DFT results

VTi (Cmmm), on the lattice of TiNb | r2SCAN+D3(BJ) | magnetic moment 1.27 Bohr magnetons per atom
Cu2SeSO8 (Amm2) | HSE | magnetic moment 0.17 Bohr magnetons per atom
tetragonal rutile VO2, +3% uniaxial strain along [100] | GGA-PBE | magnetic moment 0.33 Bohr magnetons per atom
Ni3Mn (P-6m2) | LDA | magnetic moment 0.29 Bohr magnetons per atom; vs experimental value: Ni3Mn (Cu3Au type (L1_2), Pm-3m): saturation moment per atom 1.02 μB